DFT (LDA) run on MgSe4SiTl2 in I-42m, lattice fixed to that of MgTl2SiTe4 finished: computed E_gap = 0.7 eV